- CsUAuSe3(110) (space group Cmcm, No. 63), 12.0 Å film: LDA DOS within ~0.2 eV of EF 1.500 states/eV per atom, spin polarization near the Fermi level 100 %, maximum spin magnetic moment on a single atom 1.944 Bohr magnetons
- Ti5GeSb2(101) (space group I4/mcm, No. 140), 4.6 Å film: HSE DOS within ~0.2 eV of EF 0.563 states/eV per atom
- TaNbGe4(010) (space group C2/m, No. 12), 10.1 Å film: r2SCAN+SOC DOS within ~0.2 eV of EF 0.463 states/eV per atom
- Fe8Si(101) (space group I4/mmm, No. 139), 12.5 Å film: r²SCAN (remark: doubtful: this method may have relaxed the cell to another structure than the given one) DOS within ~0.2 eV of EF 0.623 states/eV per atom
- In8Sn3 (space group C2/m), (110) surface, 8.7 Å film: r²SCAN DOS within ~0.2 eV of EF 0.330 states/eV per atom
- CaGa2Sn (space group Pnma), (001) surface, 11.3 Å film: HISS (remark: doubtful) DOS within ~0.2 eV of EF 0.330 states/eV per atom
- NiAsS (space group Pca21), (010) surface, 11.2 Å film: r²SCAN DOS within ~0.2 eV of EF 0.567 states/eV per atom
- Y3CuAl5 (space group P-62m): r2SCAN+D3(BJ)-ATM DOS within ~0.2 eV of EF 0.382 states/eV per atom
- TiMoC, (11-20)-oriented film, about 8 Å thick, with Hf for the outermost Ti: GGA-PBEsol DOS within ~0.2 eV of EF 0.786 states/eV per atom
- NiAlNO(101) (space group P4/nmm, No. 129), 12.5 Å film: r²SCAN DOS within ~0.2 eV of EF 0.244 states/eV per atom
- Ni6Ge2Si (space group P-62m): optPBE-vdW DOS within ~0.2 eV of EF 0.311 states/eV per atom
- Fe3Ni2 (space group Pmna, No. 53): LDA DOS within ~0.2 eV of EF 0.934 states/eV per atom, spin polarization near the Fermi level -55.10 %, maximum spin magnetic moment on a single atom 2.555 Bohr magnetons; vs observed: Fe0.6Ni0.4 (alloy, Fm-3m): ordered moment = 2.44 μB (polycrystal, for Fe, 298 K, disordered, neutron scattering)